Simulation summary

- surface-fluorinated monoclinic HfO2(001) bearing 7.6 bridging fluorine atoms per square nanometer, F atom (in C5HF6O2; bonded to C; F-C 1.33 Å; one of 3 alike) of reacted hexafluoroacetylacetone (enol) (split into C5HF6O2 (on Hf) and H (on O)), 0.95 nm⁻² coverage: PBEsol ΔSCF on r²SCAN+rVV10 geometries (remark: not checked against measurements; one of several forms of this termination; the surface is metastable, as it has a lower form; other products may be lower) core-level F 1s binding-energy shift (relative to F bonded to C in gaseous Hhfac, F-C 1.35 Å) -0.64 eV
- OH-terminated GaN(0001) with H2O replacing OH on one in four of the top Ga atoms, F atom (in C5HF6O2, which has no bond to the surface; bonded to C; one of 6 alike) of reacted hexafluoroacetylacetone (enol) (split into C5HF6O2 (with no bond to the surface) and H (on O)), 0.95 nm⁻² coverage: r²SCAN ΔSCF on r²SCAN+rVV10 geometries (remark: not checked against measurements; the slab has an unscreened polarization field; the surface is metastable, as it has a lower form; other products may be lower) F 1s chemical shift relative to F bonded to C in gas-phase Hhfac, mean over 6 alike atoms -1.58 eV, initial-state part of the F 1s shift (relative to F bonded to C in gaseous Hhfac, a mean over 6 such atoms) -0.69 eV, final-state (screening) part of the F 1s shift (relative to F bonded to C in gaseous Hhfac, a mean over 6 such atoms) -0.89 eV
- chlorinated rutile TiO2(110), with 2.6 terminal Cl and 2.6 bridging Cl per nm², F atom (bonded to Ti of the surface) of reacted F2 (split into 2 × F (on Ti)), 0.87 nm⁻² coverage: HSE06 ΔSCF on r²SCAN+rVV10 geometries (remark: not checked against measurements; other products may be lower) chemical shift ΔE_b of the fluorine 1s binding energy relative to fluorine bonded to fluorine in F2 vapour -6.26 eV